First-principles data

| Crystal | Space group | System | Theory | Calculated lowest direct bandgap [eV] |
|---|---|---|---|---|
| ScGaN2 | Cm | -2% uniaxial strain along [010] | TASK | 3.245 |
| K2NiF4-type K2ZnF4 | - | - | B3PW91 | 8.342 |